First-principles data

Al4B4P5N3 (space group Imm2, no. 44)
functional: r²SCAN
remark: doubtful: it includes the strain energy of another functional's geometry
energy relative to the composition-weighted average of AlBN2 and AlBP2 in their Imm2 forms: 139.5 meV per atom